DFT results

O vacancy in low-density a-InGaZnO4 (density 5.24 g/cm³), number of atoms: 168, sample index: 5
functional: HSE06 + transition-state theory with r2SCAN prefactors
remark: a learned potential made the glass; not checked against measurements; corrected for the glass's own relaxation
log₁₀ D_q (cm² s⁻¹), q = +2, at 100 °C: -28.1
log₁₀ D_q (cm² s⁻¹), q = +2, at 200 °C: -22.1
log₁₀ D_q (cm² s⁻¹), q = +2, at 300 °C: -18.2
log₁₀ D_q (cm² s⁻¹), q = +2, at 400 °C: -15.5